1. MnGa [I4/mmm]: r²SCAN shear modulus 44.2 GPa, Young's modulus 111 GPa, Poisson ratio 0.26, density 6.55 g/cm³, hydrostatic bulk modulus 76.6 GPa, universal anisotropy index 0.13
2. BaLaCl5 [No. 15]: r2SCAN+rVV10 shear modulus 15.9 GPa, Young's modulus 42.2 GPa, Poisson ratio 0.33, density 3.97 g/cm³, hydrostatic bulk modulus 40.5 GPa, universal anisotropy index 1.0